DFT results

* amorphous InGaZnO4 of low density (5.24 g/cm³), Ga atom (bonded to 4 O at 1.82 to 1.87 Å) (the 3rd highest in coupling of 3 such), defect-free, quenched sample 4: r2SCAN with semicore states (remark: such values missed their lab check; a learned potential made the glass) quadrupole coupling C_Q of ⁷¹Ga 14.1 MHz